DFT results

r2SCAN+rVV10//rev-vdW-DF2 predicts that the reaction MoI2* → MoI* + I* on Mo/Si-terminated tetragonal MoSi2(110) (remark: the same calculation in rev-vdW-DF2 missed its lab check; the saddle has no imaginary mode on a rigid slab) has an activation energy from the adsorbed reactant of 0.94 eV.
DFT-r2SCAN predicts that Mn diffusing by the vacancy mechanism in cubic HfC in Fm-3m (substitutional on the C site, paired with V_C) (remark: this method missed its lab check) has an activation energy of diffusion at a fixed vacancy concentration of 2.54 eV.